Simulation summary

When the (001) surface of keatite (SiO2) (P43212) (9.1 Å film) is calculated with PBE0@PBE, the calculated band gap is 5.88 eV. In the lab, bulk SiO2 (amorphous, fused silica) shows a band gap of 8.9 eV.